Calculated properties

Ba4Pt4Ga6SnPb (space group #1) was studied in r2SCAN meta-GGA, where its mean distance from Pb to its 6 nearest neighbours equals 2.954 Å.
Within GGA-PBEsol, Li2Sn3PbCl10 (space group #1) is found to have a mean distance from Pb to its 6 nearest neighbours of 2.867 Å.